First-principles data

Calculations on Ca$_{2}$CuF$_{8}$ (space group C2/m) with r²SCAN shifted to the HSE06 gap yield a calculated onset above band gap of 0.06 eV, an onset of direct absorption at 10 per μm of 1.71 eV, a direct absorption at 589 nm of 2.3 per μm and an efficiency of an ideal solar cell 0.5 μm thick by direct absorption of 29.3 %.

Calculations on Cu$_{2}$Pd$_{3}$O$_{8}$ (space group C2/m) with r²SCAN shifted to the HSE06 gap yield a calculated onset above band gap of 0.25 eV, an onset of direct absorption at 10 per μm of 2.39 eV, a direct absorption at 589 nm of 0.00 per μm and an efficiency of an ideal solar cell 0.5 μm thick by direct absorption of 13.3 %.

With r²SCAN+rVV10 shifted to the HSE06 gap, we obtain for K3InPa2Te6 (space group C2/m) a calculated onset above band gap of 0.36 eV, an onset of direct absorption at 10 per μm of 2.55 eV, a direct absorption at 589 nm of 6.3 per μm and an efficiency of an ideal solar cell 0.5 μm thick by direct absorption of 20.4 %.

Calculations on ordered CdSn$_{0.5}$Ge$_{0.5}$P$_{2}$ (space group I$\bar{4}$) with r²SCAN shifted to the HSE06 gap yield a calculated onset above band gap of 0.15 eV, an onset of direct absorption at 10 per μm of 2.40 eV, a direct absorption at 589 nm of 5.2 per μm and an efficiency of an ideal solar cell 0.5 μm thick by direct absorption of 28.6 %.

With r²SCAN+rVV10 shifted to the HSE06 gap, we obtain for Nb$_{3}$TeBr$_{3}$Cl$_{4}$ (space group P3m1) a calculated onset above band gap of 0.00 eV, an onset of direct absorption at 10 per μm of 1.90 eV, a direct absorption at 589 nm of 4.7 per μm and an efficiency of an ideal solar cell 0.5 μm thick by direct absorption of 26.6 %.

With r²SCAN+rVV10 shifted to the HSE06 gap, we obtain for Ba$_{2}$Mn$_{2}$Bi$_{2}$O (space group P6$_{3}$/mmc) a calculated onset above band gap of 0.30 eV, an onset of direct absorption at 10 per μm of 1.83 eV, a direct absorption at 589 nm of 26 per μm and an efficiency of an ideal solar cell 0.5 μm thick by direct absorption of 23.8 %.

Calculations on Ag$_{2}$BeSnSe$_{4}$ (space group I$\bar{4}$2m) with r²SCAN+rVV10 shifted to the HSE06 gap yield a calculated onset above band gap of 0.00 eV, an onset of direct absorption at 10 per μm of 1.78 eV, a direct absorption at 589 nm of 8.1 per μm and an efficiency of an ideal solar cell 0.5 μm thick by direct absorption of 24.0 %.

Calculations on SmYGeI$_{2}$ (space group P3m1) with r²SCAN+rVV10 shifted to the HSE06 gap (remark: 4f levels left out) yield a calculated onset above band gap of 0.40 eV, an onset of direct absorption at 10 per μm of 0.93 eV, a direct absorption at 589 nm of 28 per μm and an efficiency of an ideal solar cell 0.5 μm thick by direct absorption of 9.9 %.

With r²SCAN shifted to the HSE06 gap, we obtain for K3AgGe4 (space group Pmmn) a calculated onset above band gap of 0.55 eV, an onset of direct absorption at 10 per μm of 1.95 eV and an efficiency of an ideal solar cell 0.5 μm thick by direct absorption of 16.8 %.

Calculations on YPSe$_{4}$ (space group P$\bar{1}$) with r²SCAN+rVV10 shifted to the HSE06 gap yield a calculated onset above band gap of 0.46 eV, an onset of direct absorption at 10 per μm of 3.17 eV, a direct absorption at 589 nm of 0.49 per μm and an efficiency of an ideal solar cell 0.5 μm thick by direct absorption of 14.5 %.

Calculations on ZnInGaSe$_{2}$S$_{2}$ (space group C2) with r²SCAN shifted to the HSE06 gap yield a calculated onset above band gap of 0.11 eV, an onset of direct absorption at 10 per μm of 3.53 eV, a direct absorption at 589 nm of 0.00 per μm and an efficiency of an ideal solar cell 0.5 μm thick by direct absorption of 10.3 %.

With r²SCAN+rVV10 shifted to the HSE06 gap, we obtain for Ra$_{2}$MgP$_{2}$ (space group Cmc2$_{1}$) a calculated onset above band gap of 0.27 eV, an onset of direct absorption at 10 per μm of 2.33 eV, a direct absorption at 589 nm of 5.0 per μm and an efficiency of an ideal solar cell 0.5 μm thick by direct absorption of 25.4 %.